Formula & Symmetry & Case & Method & Remark & Result \\
\hline
V4MoCr3 & Pmmm & Co substituting for Cr (14-fold site), 1 in 12 & vdW-DF2 & - & DOS within ~0.4 eV of E_F 0.876 states/eV per atom \\
orthorhombic tristrontium diarsenide(010) & Immm & film 11.9 angstroms in thickness & PBEsol & - & CBM depth below vacuum 2.8 eV \\
monoclinic NaZn2InS4 & Cm & - & r2SCAN & - & polycrystalline shear modulus in the Voigt-Reuss-Hill approximation 13.23 GPa; aggregate Young's modulus Y (VRH) 36.52 GPa; Γ-point frequency of the computational cell's topmost phonon branch 346.5 1/cm; VRH Poisson's ratio 0.380; longitudinal sound speed in the polycrystalline material 4.325 km s⁻¹; S-wave velocity of the polycrystalline material 1.903 km s⁻¹ \\
tetragonal Pd5SnGe & P4/mmm & - & r2SCAN & - & DOS within ~0.4 eV of E_F 0.206 states/eV per atom \\
MoFe3Ir12 & P4/mmm & Ni substituting for Ir (site 4 of 5), 8.33% Ni & PBEsol & not the ground state & DOS within ~0.4 eV of E_F 1.113 states/eV per atom; spin polarization near E_F 9.32 %; total spin magnetic moment of the cell 9.416 Bohr magnetons; highest spin moment of any atom 2.743 Bohr magnetons \\
tetragonal Cs4TeHI(100) & I4mm & film 5.6 angstroms in thickness & WC & doubtful: it includes the strain energy of another functional's geometry & surface formation energy 0.1 J m-2 \\
triclinic Ba2CaB2Se3S3 & P1 & - & LDA & doubtful: it includes the strain energy of another functional's geometry & ΔE_f -1.3 eV atom⁻¹ \\
M-dysprosium orthoniobate & - & - & LDA & - & total magnetic moment per atom 0.8 μB/atom \\